DFT results

Q: What does r²SCAN give for Li2PtSb (F-43m)?
A: The position of the reflectivity dip is 560 nm and the R_min at the reflectivity dip is 10 %.

Task: estimate the r²SCAN result for BiHfPZr (P-6m2).
Answer: position of the reflectivity dip 460 nm and R_min at the reflectivity dip 44 %